DFT results

hydroxylated monoclinic ZrO₂(1̄11) surface (4.5 bridging OH/nm²), surface Zr atom (bonded to 6 O, and to N of the adsorbate; 1.1 Å below the adsorbate-free surface's top heavy atom) beside intact adsorbed Zr(NMe2)4, coverage 0.75 × 10¹⁴ cm⁻² by r2SCAN ΔSCF on r2SCAN+rVV10 geometries (remark: its lab check passed, but had no case like this; a bond of the surface opens; less sure for a transition metal in a compound) -> core-level Zr 3d5/2 binding-energy shift (relative to the substrate's own line) 0.24 eV, initial-state part of the Zr 3d5/2 shift (relative to the substrate's own line) 0.33 eV, final-state (screening) part of the Zr 3d5/2 shift (relative to the substrate's own line) -0.09 eV